Crystal & System & Functional & Remark & Result \\
\hline
4H-SiC & substitutional F on the C site, on the 2b site with 4 Si neighbours at a mean 1.88 Å & r²SCAN with HSE06 band edges & a charge may not be stable & lowest value of q among the stable charge states -1 e \\
amorphous solid Ru$_{80}$P$_{20}$ & melt-quenched, atoms at rest & PBEsol + Kubo-Greenwood & the same calculation in r2SCAN missed its lab check on glasses; a learned potential made the glass & residual resistivity ρ$_0$ 125 uOhm cm \\
wurtzite GaN with Zn on 8.33% of the cation sites and Si on 8.33% of the cation sites & (0001) film at 0% biaxial strain, one quasi-random Ga40Zn4Si4N48 cell & r²SCAN+rVV10 & - & cell volume normalised by the number of cation sites 22.33 Å3; c/a lattice parameter ratio 1.631; average internal cell parameter u, in units of c 0.3766; σ$_{in}$-plane, mean (+ tensile, − compressive) 0.0 GPa \\
clean AlN(11$\bar{2}$0) surface & reaction Zn (adatom) + Al (top layer) → Zn (top layer) + Al (adatom) (incorporation of an adatom), 1.07 nm² cell & ωB97M-V//r²SCAN+rVV10 & not checked against measurements & incorporation energy (negative if favorable) 1.87 eV \\
gas-phase reaction MoOF4 + Si(NH2)(OSiH3)3 → MoO(NH2)F3 + SiF(OSiH3)3 & second reactant: a molecular model of an amino group on oxide; surface modeled: silicon oxynitride & ωB97X-D3(BJ) & - & Mo–N internuclear separation for the new bond in the first-listed product 1.90 Å; Mo–N Mayer bond order in the first product (new bond) 1.27; Hirshfeld charge of Mo in the first product 1.06 e; newly formed Si–F bond distance in product 2 1.58 Å; Mayer bond order of the new Si-F bond in the second product 1.22; net charge on the second product's reaction-site silicon from Hirshfeld population analysis 0.63 e \\
pristine ruthenium (0001) substrate & C atom (in C8H8O2Ru; bonded to H, 2 C and Ru; one of 4 alike) of reacted tricarbonyl(1,3-cyclohexadiene)ruthenium (split into C8H8O2Ru (on Ru) and CO (on Ru)), coverage 0.99 per nm² & r²SCAN+rVV10 & other products may be lower & length of the C–H bond 1.08 Å; shortest C–C bond 1.41 Å; largest bond length d(C–C) 1.51 Å; length of the C–Ru bond 2.23 Å; height relative to the topmost heavy atom of the surface before adsorption 4.1 Å \\
SiOCH model surface of methylated a-SiO$_2$ (2.8 Si-CH$_3$/nm², 1.4 OH/nm²) & tricarbonyl(trimethylenemethane)ruthenium adsorbed on a full inhibitor layer of butylphosphonic acid (bound by BuPO3H2 + OH* → PC4H10O3* + H2O; 0.7 per nm²), 1.45 nm² cell & rev-vdW-DF2//r²SCAN+rVV10 & not checked against measurements; one patch of a glass that a learned potential made; the slab may have a lower form & molecular adsorption energy (negative if bound) -0.51 eV \\
the gas-phase dissociative electron attachment e⁻ + Zn(iBu) → Zn + iBu⁻ & - & PBE0-D3(BJ)//ωB97X-D3(BJ) & not checked against measurements & E$_{th}$ (thermochemical, 0 K) 0.63 eV \\